{"formula": "wurtzite-structure AlN containing 16.7 at.% magnesium and 16.7 at.% zirconium relative to total cations", "case": "(0001) film, ε_xx = ε_yy = -2%, single SQS cell (Al₃₂Mg₈Zr₈N₄₈)", "xc": "r²SCAN+rVV10", "mean Born effective charge of aluminum at right angles to the c axis [e]": 2.61, "mean c-axis Born effective charge of Al [e]": 2.72, "mean Born effective charge of magnesium at right angles to the c axis [e]": 1.85, "mean c-axis Born effective charge of Mg [e]": 2.00, "mean Born effective charge of zirconium at right angles to the c axis [e]": 3.89, "mean c-axis Born effective charge of Zr [e]": 4.11}
{"formula": "Al-doped monoclinic ZrO₂ (P21/c) with Al on 6.25% of cation sites and charge-compensating vacancies on 1.56% of O sites", "case": "cell and ions relaxed to zero stress, single Zr₃₀Al₂O₆₃ SQS cell", "xc": "r²SCAN+rVV10", "Z*(Al), mean [e]": 3.34, "Z*(Zr), mean [e]": 5.24, "Z*(O), mean [e]": -2.60}
{"formula": "wurtzite AlN with Li on 2.08% of the cation sites and Ti on 4.17% of the cation sites", "case": "stress-free, one quasi-random Al45Ti2LiN48 cell", "xc": "r²SCAN+rVV10", "mean Born effective charge of aluminum at right angles to the c axis [e]": 2.56, "mean c-axis Born effective charge of Al [e]": 2.72, "mean Born effective charge of titanium at right angles to the c axis [e]": 3.25, "mean c-axis Born effective charge of Ti [e]": 3.67, "mean Born effective charge of lithium at right angles to the c axis [e]": 0.90, "mean c-axis Born effective charge of Li [e]": 0.98}
{"formula": "P-doped wurtzite Al₀.₇₅Sc₀.₂₅N (4.17% anion substitution)", "case": "cell and ions relaxed to zero stress, single Al₃₆Sc₁₂P₂N₄₆ SQS cell", "xc": "r²SCAN+rVV10", "mean Born effective charge of aluminum at right angles to the c axis [e]": 2.63, "mean c-axis Born effective charge of Al [e]": 2.70, "mean Born effective charge of scandium at right angles to the c axis [e]": 3.00, "mean c-axis Born effective charge of Sc [e]": 3.43, "mean Born effective charge of nitrogen at right angles to the c axis [e]": -2.76, "mean c-axis Born effective charge of N [e]": -2.90}
{"formula": "wurtzite-structure AlN containing 16.7 at.% magnesium and 16.7 at.% titanium relative to total cations", "case": "cell and ions relaxed to zero stress, single Al₃₂Mg₈Ti₈N₄₈ SQS cell", "xc": "r²SCAN+rVV10", "mean Born effective charge of aluminum at right angles to the c axis [e]": 2.64, "mean c-axis Born effective charge of Al [e]": 2.78, "mean Born effective charge of magnesium at right angles to the c axis [e]": 1.87, "mean c-axis Born effective charge of Mg [e]": 2.07, "mean Born effective charge of titanium at right angles to the c axis [e]": 3.43, "mean c-axis Born effective charge of Ti [e]": 3.72}
{"formula": "polar orthorhombic (Pca21) HfO2 with Al on 6.25% of the cation sites and Ta on 6.25% of the cation sites", "case": "stress-free, one quasi-random Hf28Al2Ta2O64 cell", "xc": "r²SCAN+rVV10", "Z*(Al), mean [e]": 3.44, "Z*(Hf), mean [e]": 5.19, "Z*(Ta), mean [e]": 6.13, "Z*(O), mean [e]": -2.57}
{"formula": "monoclinic (P21/c) HfO2 with Al on 6.25% of the cation sites and compensating vacancies on 1.56% of the O sites", "case": "stress-free, one quasi-random Hf30Al2O63 cell", "xc": "r²SCAN+rVV10", "Z*(Al), mean [e]": 3.31, "Z*(Hf), mean [e]": 5.08, "Z*(O), mean [e]": -2.52}
{"formula": "wurtzite Al₀.₇₅Sc₀.₂₅N doped with 16.7% Y on the cation sites", "case": "(0001) film, ε_xx = ε_yy = +2%, single SQS cell (Al₂₈Sc₁₂Y₈N₄₈)", "xc": "r²SCAN+rVV10", "mean Born effective charge of aluminum at right angles to the c axis [e]": 2.66, "mean c-axis Born effective charge of Al [e]": 2.78, "mean Born effective charge of yttrium at right angles to the c axis [e]": 3.20, "mean c-axis Born effective charge of Y [e]": 3.47, "mean Born effective charge of scandium at right angles to the c axis [e]": 2.99, "mean c-axis Born effective charge of Sc [e]": 3.38}
{"formula": "wurtzite AlN", "case": "(0001) film at -2% biaxial strain", "xc": "r²SCAN+rVV10", "mean Born effective charge of aluminum at right angles to the c axis [e]": 2.52, "mean c-axis Born effective charge of Al [e]": 2.66, "mean Born effective charge of nitrogen at right angles to the c axis [e]": -2.52, "mean c-axis Born effective charge of N [e]": -2.66}
{"formula": "orthorhombic Pca2_1 ZrO₂ with Al and Gd on 6.25% and 6.25% of the cation sites and compensating V_O on 3.12% of the O sites", "case": "cell and ions relaxed to zero stress, single Zr₂₈Al₂Gd₂O₆₂ SQS cell", "xc": "r²SCAN+rVV10", "remark": "a more distorted form of the stress-free polar phase is lower", "Z*(Al), mean [e]": 3.29, "Z*(Zr), mean [e]": 5.29, "Z*(Gd), mean [e]": 4.05, "Z*(O), mean [e]": -2.63}
{"formula": "wurtzite AlN doped with 16.7% B on the cation sites", "case": "(0001) film, ε_xx = ε_yy = +1%, single SQS cell (Al₄₀B₈N₄₈)", "xc": "r²SCAN+rVV10", "mean Born effective charge of aluminum at right angles to the c axis [e]": 2.54, "mean c-axis Born effective charge of Al [e]": 2.73, "mean Born effective charge of boron at right angles to the c axis [e]": 2.34, "mean c-axis Born effective charge of B [e]": 2.30, "mean Born effective charge of nitrogen at right angles to the c axis [e]": -2.50, "mean c-axis Born effective charge of N [e]": -2.66}
{"formula": "Al-doped monoclinic Hf₀.₅Zr₀.₅O₂ (P21/c) with Al on 6.25% of cation sites and charge-compensating vacancies on 1.56% of O sites", "case": "Hf₁₅Zr₁₅Al₂O₆₃ SQS supercell, one configuration, matched to the polar phase's (111) plane at -1% biaxial strain, own lowest-energy orientation", "xc": "r²SCAN+rVV10", "remark": "the monoclinic phase is strongly distorted", "Z*(Al), mean [e]": 3.25, "Z*(Hf), mean [e]": 5.16, "Z*(Zr), mean [e]": 5.26, "Z*(O), mean [e]": -2.58}
{"formula": "wurtzite AlN doped with 16.7% Yb on the cation sites", "case": "cell and ions relaxed to zero stress, single Al₄₀Yb₈N₄₈ SQS cell", "xc": "r²SCAN+rVV10", "mean Born effective charge of aluminum at right angles to the c axis [e]": 2.58, "mean c-axis Born effective charge of Al [e]": 2.70, "mean Born effective charge of ytterbium at right angles to the c axis [e]": 2.94, "mean c-axis Born effective charge of Yb [e]": 3.23, "mean Born effective charge of nitrogen at right angles to the c axis [e]": -2.64, "mean c-axis Born effective charge of N [e]": -2.79}
{"formula": "wurtzite-structure AlN containing 16.7 at.% magnesium and 8.33 at.% tantalum relative to total cations", "case": "(0001) film, ε_xx = ε_yy = -2%, single SQS cell (Al₃₆Mg₈Ta₄N₄₈)", "xc": "r²SCAN+rVV10", "mean Born effective charge of aluminum at right angles to the c axis [e]": 2.58, "mean c-axis Born effective charge of Al [e]": 2.70, "mean Born effective charge of magnesium at right angles to the c axis [e]": 1.83, "mean c-axis Born effective charge of Mg [e]": 2.01, "mean Born effective charge of tantalum at right angles to the c axis [e]": 3.73, "mean c-axis Born effective charge of Ta [e]": 4.14}
{"formula": "wurtzite-structure AlN containing 8.33 at.% zinc and 8.33 at.% silicon relative to total cations", "case": "(0001) film, ε_xx = ε_yy = -1%, single SQS cell (Al₄₀Zn₄Si₄N₄₈)", "xc": "r²SCAN+rVV10", "mean Born effective charge of aluminum at right angles to the c axis [e]": 2.56, "mean c-axis Born effective charge of Al [e]": 2.69, "mean Born effective charge of zinc at right angles to the c axis [e]": 1.71, "mean c-axis Born effective charge of Zn [e]": 1.88, "mean Born effective charge of silicon at right angles to the c axis [e]": 3.08, "mean c-axis Born effective charge of Si [e]": 3.33}
{"formula": "wurtzite-structure AlN containing 8.33 at.% boron and 8.33 at.% lanthanum relative to total cations", "case": "cell and ions relaxed to zero stress, single Al₄₀B₄La₄N₄₈ SQS cell", "xc": "r²SCAN+rVV10", "mean Born effective charge of aluminum at right angles to the c axis [e]": 2.60, "mean c-axis Born effective charge of Al [e]": 2.76, "mean Born effective charge of boron at right angles to the c axis [e]": 2.15, "mean c-axis Born effective charge of B [e]": 2.51, "mean Born effective charge of lanthanum at right angles to the c axis [e]": 3.83, "mean c-axis Born effective charge of La [e]": 3.76}
{"formula": "monoclinic P21/c polymorph of HfO₂ doped with aluminum (12.5% of metal sites, each cation plane normal to the polar phase's b axis filled before the adjacent one is started) and compensated by oxygen vacancies (3.12% of oxygen sites)", "case": "Hf₂₈Al₄O₆₂ cell at its equilibrium lattice parameters", "xc": "r²SCAN+rVV10", "Z*(Al), mean [e]": 3.23, "Z*(Hf), mean [e]": 5.02, "Z*(O), mean [e]": -2.48}
{"formula": "wurtzite-structure AlN containing 8.33 at.% magnesium and 8.33 at.% silicon relative to total cations", "case": "(0001) film, ε_xx = ε_yy = -3%, single SQS cell (Al₄₀Mg₄Si₄N₄₈)", "xc": "r²SCAN+rVV10", "mean Born effective charge of aluminum at right angles to the c axis [e]": 2.53, "mean c-axis Born effective charge of Al [e]": 2.67, "mean Born effective charge of magnesium at right angles to the c axis [e]": 1.81, "mean c-axis Born effective charge of Mg [e]": 1.92, "mean Born effective charge of silicon at right angles to the c axis [e]": 3.08, "mean c-axis Born effective charge of Si [e]": 3.22}
{"formula": "wurtzite-structure AlN containing 16.7 at.% magnesium and 16.7 at.% silicon relative to total cations", "case": "cell and ions relaxed to zero stress, single Al₃₂Mg₈Si₈N₄₈ SQS cell", "xc": "r²SCAN+rVV10", "mean Born effective charge of aluminum at right angles to the c axis [e]": 2.55, "mean c-axis Born effective charge of Al [e]": 2.70, "mean Born effective charge of magnesium at right angles to the c axis [e]": 1.83, "mean c-axis Born effective charge of Mg [e]": 1.97, "mean Born effective charge of silicon at right angles to the c axis [e]": 3.09, "mean c-axis Born effective charge of Si [e]": 3.17}
{"formula": "wurtzite AlN with Gd on 8.33% of the cation sites", "case": "(0001) film at 0% biaxial strain, one quasi-random Al44Gd4N48 cell", "xc": "r²SCAN+rVV10", "mean Born effective charge of aluminum at right angles to the c axis [e]": 2.56, "mean c-axis Born effective charge of Al [e]": 2.71, "mean Born effective charge of gadolinium at right angles to the c axis [e]": 3.18, "mean c-axis Born effective charge of Gd [e]": 3.34, "mean Born effective charge of nitrogen at right angles to the c axis [e]": -2.61, "mean c-axis Born effective charge of N [e]": -2.76}
{"formula": "wurtzite-structure AlN containing 4.17 at.% indium and 4.17 at.% lutetium relative to total cations", "case": "cell and ions relaxed to zero stress, single Al₄₄In₂Lu₂N₄₈ SQS cell", "xc": "r²SCAN+rVV10", "mean Born effective charge of aluminum at right angles to the c axis [e]": 2.55, "mean c-axis Born effective charge of Al [e]": 2.70, "mean Born effective charge of indium at right angles to the c axis [e]": 2.63, "mean c-axis Born effective charge of In [e]": 2.79, "mean Born effective charge of lutetium at right angles to the c axis [e]": 2.78, "mean c-axis Born effective charge of Lu [e]": 3.13}
{"formula": "wurtzite-structure Al₀.₇₅Sc₀.₂₅N containing 4.17 at.% magnesium and 4.17 at.% hafnium relative to total cations", "case": "cell and ions relaxed to zero stress, single Al₃₂Sc₁₂Hf₂Mg₂N₄₈ SQS cell", "xc": "r²SCAN+rVV10", "mean Born effective charge of aluminum at right angles to the c axis [e]": 2.62, "mean c-axis Born effective charge of Al [e]": 2.75, "mean Born effective charge of hafnium at right angles to the c axis [e]": 3.60, "mean c-axis Born effective charge of Hf [e]": 4.02, "mean Born effective charge of scandium at right angles to the c axis [e]": 3.00, "mean c-axis Born effective charge of Sc [e]": 3.27}
{"formula": "wurtzite AlN with Zn on 16.7% of the cation sites and Ti on 16.7% of the cation sites", "case": "(0001) film at +2% biaxial strain, one quasi-random Al32Zn8Ti8N48 cell", "xc": "r²SCAN+rVV10", "mean Born effective charge of aluminum at right angles to the c axis [e]": 2.68, "mean c-axis Born effective charge of Al [e]": 2.84, "mean Born effective charge of zinc at right angles to the c axis [e]": 1.89, "mean c-axis Born effective charge of Zn [e]": 2.04, "mean Born effective charge of titanium at right angles to the c axis [e]": 3.49, "mean c-axis Born effective charge of Ti [e]": 3.94}
{"formula": "wurtzite AlN with Mg on 16.7% of the cation sites and Si on 16.7% of the cation sites", "case": "(0001) film at -3% biaxial strain, one quasi-random Al32Mg8Si8N48 cell", "xc": "r²SCAN+rVV10", "mean Born effective charge of aluminum at right angles to the c axis [e]": 2.54, "mean c-axis Born effective charge of Al [e]": 2.68, "mean Born effective charge of magnesium at right angles to the c axis [e]": 1.82, "mean c-axis Born effective charge of Mg [e]": 1.93, "mean Born effective charge of silicon at right angles to the c axis [e]": 3.08, "mean c-axis Born effective charge of Si [e]": 3.19}
{"formula": "wurtzite-structure AlN containing 16.7 at.% magnesium and 16.7 at.% hafnium relative to total cations", "case": "(0001) film, ε_xx = ε_yy = +1%, single SQS cell (Al₃₂Mg₈Hf₈N₄₈)", "xc": "r²SCAN+rVV10", "mean Born effective charge of aluminum at right angles to the c axis [e]": 2.61, "mean c-axis Born effective charge of Al [e]": 2.76, "mean Born effective charge of magnesium at right angles to the c axis [e]": 1.84, "mean c-axis Born effective charge of Mg [e]": 2.04, "mean Born effective charge of hafnium at right angles to the c axis [e]": 3.54, "mean c-axis Born effective charge of Hf [e]": 4.09}
{"formula": "layer-ordered wurtzite AlN with La on 16.7% of cation sites, filling one basal plane after the next adjacent one", "case": "Al₄₀La₈N₄₈ cell at its equilibrium lattice parameters", "xc": "r²SCAN+rVV10", "mean Born effective charge of aluminum at right angles to the c axis [e]": 2.59, "mean c-axis Born effective charge of Al [e]": 2.87, "mean Born effective charge of lanthanum at right angles to the c axis [e]": 4.10, "mean c-axis Born effective charge of La [e]": 3.10, "mean Born effective charge of nitrogen at right angles to the c axis [e]": -2.84, "mean c-axis Born effective charge of N [e]": -2.91}
{"formula": "wurtzite AlN with Gd on 16.7% of the cation sites", "case": "(0001) film at -2% biaxial strain, one quasi-random Al40Gd8N48 cell", "xc": "r²SCAN+rVV10", "mean Born effective charge of aluminum at right angles to the c axis [e]": 2.58, "mean c-axis Born effective charge of Al [e]": 2.70, "mean Born effective charge of gadolinium at right angles to the c axis [e]": 3.26, "mean c-axis Born effective charge of Gd [e]": 3.39, "mean Born effective charge of nitrogen at right angles to the c axis [e]": -2.70, "mean c-axis Born effective charge of N [e]": -2.81}
{"formula": "wurtzite-structure AlN containing 8.33 at.% zinc and 8.33 at.% zirconium relative to total cations", "case": "(0001) film, ε_xx = ε_yy = +1%, single SQS cell (Al₄₀Zn₄Zr₄N₄₈)", "xc": "r²SCAN+rVV10", "mean Born effective charge of aluminum at right angles to the c axis [e]": 2.59, "mean c-axis Born effective charge of Al [e]": 2.75, "mean Born effective charge of zinc at right angles to the c axis [e]": 1.83, "mean c-axis Born effective charge of Zn [e]": 2.00, "mean Born effective charge of zirconium at right angles to the c axis [e]": 3.79, "mean c-axis Born effective charge of Zr [e]": 4.43}
{"formula": "ZrO₂ (polar orthorhombic Pca2₁) doped with Al on 6.25% of the cation sublattice and charge-balanced by vacancies on 1.56% of O sites", "case": "(001) film, ε_xx = ε_yy = -3%, single SQS cell (Zr₃₀Al₂O₆₃)", "xc": "r²SCAN+rVV10", "Z*(Al), mean [e]": 3.39, "Z*(Zr), mean [e]": 5.33, "Z*(O), mean [e]": -2.65}
{"formula": "Si-doped wurtzite AlN with Si on 6.25% of cation sites and charge-compensating vacancies on 2.08% of cation sites", "case": "(0001) film, ε_xx = ε_yy = +3%, single SQS cell (Al₄₄Si₃N₄₈)", "xc": "r²SCAN+rVV10", "mean Born effective charge of aluminum at right angles to the c axis [e]": 2.55, "mean c-axis Born effective charge of Al [e]": 2.74, "mean Born effective charge of silicon at right angles to the c axis [e]": 3.10, "mean c-axis Born effective charge of Si [e]": 3.16, "mean Born effective charge of nitrogen at right angles to the c axis [e]": -2.54, "mean c-axis Born effective charge of N [e]": -2.71}
{"formula": "wurtzite-structure AlN containing 33.3 at.% magnesium and 16.7 at.% vanadium relative to total cations", "case": "cell and ions relaxed to zero stress, single Al₂₄Mg₁₆V₈N₄₈ SQS cell", "xc": "r²SCAN+rVV10", "mean Born effective charge of aluminum at right angles to the c axis [e]": 2.74, "mean c-axis Born effective charge of Al [e]": 2.83, "mean Born effective charge of vanadium at right angles to the c axis [e]": 3.39, "mean c-axis Born effective charge of V [e]": 3.64, "mean Born effective charge of magnesium at right angles to the c axis [e]": 1.85, "mean c-axis Born effective charge of Mg [e]": 2.14}
{"formula": "P42/nmc tetragonal HfO₂, Al on 6.25% of cation sites, compensating O vacancies on 1.56% of O sites", "case": "Hf₃₀Al₂O₆₃ SQS supercell, one configuration, matched to the polar phase's (111) plane at +3% biaxial strain, own lowest-energy orientation", "xc": "r²SCAN+rVV10", "remark": "the tetragonal cell is distorted, and is tetragonal only on average", "Z*(Al), mean [e]": 3.17, "Z*(Hf), mean [e]": 5.13, "Z*(O), mean [e]": -2.54}